MS2 run on AuMoZr2 (Fm-3m) finished: formation energy = -0.30 eV/atom
r²SCAN+rVV10 run on C7Mo2Si2Ti3 (R3m) finished: formation energy = -0.05 eV/atom